With MS-PBEl, we obtain for RuPt2Al4 in R-3m, no. 166 (remark: doubtful: it includes the strain energy of another functional's geometry) a formation energy per atom of -1.02 eV/atom.

With LDA+U, we obtain for Fe2O3 in R-3c a DOS within ~0.4 eV of EF of 0.211 states/eV per atom, a near-EF spin polarization of -2.56 % and a maximum spin magnetic moment on a single atom of 4.184 μB. When Fe2O3 (R-3c) is measured, the ordered moment is 4.9 μB (α, for Fe, 4.2 K).